| Formula | Symmetry | Case | Functional | Remark | Result |
|---|---|---|---|---|---|
| ScAl7N8 | Cm | W(i) defect, alloy with an ordered atomic arrangement | r2SCAN with HSE06 band edges | a lower state may be missing; spin-orbit coupling matters here, and is left out; less sure for a partly filled d or f shell; the host's gap may be too narrow | (0/+1) level's depth below the conduction band minimum 1.30 eV |
| B-Nb2O5 | C2/c | F(O) defect, site 8f (2 × Nb, mean bond length 1.94 Å) | DD-RSH-CAM | this method missed its lab check | (0/+1) level's depth below the conduction band minimum 0.60 eV |
| molybdenite (MoS2) | P6_3/mmc | Re(Mo) defect | HSE06 | spin-orbit coupling matters here, and is left out; less sure for a partly filled d or f shell | (0/+1) level's depth below the conduction band minimum 0.43 eV |
| N_O defect in a-Ga-Zn-O (Ga/Zn = 1/2) | - | at an O site with original bond lengths of 1.86 and 1.88 Å (Ga–O) and 1.96 Å (Zn–O) | DD-PBE0 | a learned potential made the glass; not checked against measurements, and a related check on crystals missed; one site in one model | (-1/+1) level's depth below the conduction band minimum 1.94 eV; (-1/+1) level relative to the valence band maximum 2.04 eV |
| interstitial hydrogen in amorphous indium tin zinc oxide (In:Sn:Zn = 4:1:1) | - | 150-atom model no. 2 | DD-PBE0 | a learned potential made the glass; not checked against measurements | charge transition level ε(+1/-1) below the CBM using the lowest-energy site of each charge state (-1 state restricted to the hydride) -0.99 eV; EC − ε(+1/-1) with each charge state at its lowest-energy site -0.80 eV |
| O-vacancy defect in a-In-Ga-Zn-O of metal composition In:Ga:Zn = 1:1:2 (atomic) | - | 162-atom model no. 4 | DD-PBE0 | a learned potential made the glass; not checked against measurements | EC − ε(+2/0) with each charge state at its lowest-energy site 0.44 eV |
| an O vacancy in amorphous In-Ga oxide (In:Ga = 2:1) | - | mean over sites | HISS | a learned potential made the glass; not checked against measurements; some of its traps are shallow in r2SCAN, and may ionise in a larger cell; leaves out sites that trap nothing; at some sites another trap is over 1 eV lower | (0/+2) level's depth below the conduction band minimum -0.22 eV |
| a-In-Zn-O (In:Zn = 5:1) containing an O_i defect | - | at a site where it sits at charge 0 as a peroxide ion, one O bonded to Zn at 2.02 and 2.04 Å and In at 2.26 Å, the other O to In at 2.14 and 2.15 Å | HISS | a learned potential made the glass; not checked against measurements, and a related check on crystals missed; a single hole may be bound too weakly; one site in one model; includes a lasting rearrangement of the glass | (-1/0) level's depth below the conduction band minimum 1.44 eV; (-2/-1) level's depth below the conduction band minimum 0.88 eV; (-1/0) level relative to the valence band maximum 1.37 eV; (-2/-1) level relative to the valence band maximum 1.93 eV |
| F_O defect in a-Ga-Zn-O (Ga/Zn = 1/5) | - | site: O, original coordination: 4 Zn (1.82, 2.05, 2.12, 2.18 Å) | r2SCAN | a learned potential made the glass; not checked against measurements; one site in one model; one of its charges may have a lower form; in a larger cell the conduction band may take its electrons | (-1/+1) level's depth below the conduction band minimum -0.59 eV |
| H_O (one H on an O site) in amorphous In-Ga-Sn oxide with In:Ga:Sn = 1:1:1 | - | averaged across sites | DD-PBE0 | a learned potential made the glass; not checked against measurements; some of its traps are shallow in r2SCAN, and may ionise in a larger cell; at some sites another trap is over 1 eV lower | (-1/+1) level's depth below the conduction band minimum -0.37 eV; CTL (+1/-1) depth from the CBM, including any downhill hop at each charge -0.51 eV |
| an O vacancy in amorphous In-Ga-Zn oxide (In:Ga:Zn = 10:1:1) | - | mean over sites | HSE06 | a learned potential made the glass; not checked against measurements; the RPA puts such levels lower in energy; leaves out sites that trap nothing, so probably too deep for the whole film; some of its traps are shallow in r2SCAN, and may ionise in a larger cell | (0/+2) level's depth below the conduction band minimum -0.61 eV |
| interstitial O in amorphous In-Ga-Zn oxide (In:Ga:Zn = 2:1:2) | - | at a site where it rests at charge 0 as a peroxide ion, with O bonded to Ga at 2.12 Å, In at 2.23 Å, and O bonded to Ga at 1.94 Å, Zn at 1.97 Å | r2SCAN | a learned potential made the glass; not checked against measurements, and a related check on crystals missed; the RPA puts such levels lower in energy; one site in one model | (-2/0) level's depth below the conduction band minimum 0.83 eV |